r2SCAN gives cubic NbN (niobium(III) nitride) (space group Fm-3m) (in tension along [210], other stresses relaxed) (remark: in r2SCAN the structure is unstable, or nearly so, even before it's strained) a volume change (at 6.9% tensile strain) of 1.8 % and a volume change (at 7.5% tensile strain) of 1.5 %.
HSE06 (partly with r2SCAN force constants) + T-matrix gives a sodium dopant on a carbon site (Na_C) in 3C-carborundum (space group F-43m) (charge +3, Na relaxed off the site) (remark: not checked against measurements; the defect's scattering is probably a little low; a charged defect's resonance can depend on the cell's size; from a small supercell, whose images affect the defect strongly; rough, as an atom is too loosely held to be harmonic) a lowest resonant phonon-scattering frequency (sharp or broad, from the scattering phase shifts) of 1.7 THz.
r2SCAN+rVV10 gives the reaction C2H2(g) → C2H2* (addition to dangling bonds; one C atom bonds to each site) at two neighbouring rebonded atoms at a step's foot (bare Si and bare Si) on clean silicon (001) 2×1 surface with SB steps of the rebonded type (4.73 nm² cell) (remark: not checked against measurements; a structure isn't fully relaxed; the steps were kept buckled, though a level form with spins is lower in some methods; the surface has already gained unpaired spins) an adsorption energy before reaction (negative if bound) of -3.11 eV.
ωB97M-V//r2SCAN+rVV10 predicts that CF2 on OCH3-functionalized α-cristobalite SiO2(101) (4.9 OCH3 per nm²) (coverage 0.61 per nm², intact) (remark: not checked against measurements; distant slab atoms move, so it may depend on the cell's size; at best metastable, as a reacted form is lower in r2SCAN+rVV10) has an adsorption energy (negative if bound) of -0.22 eV.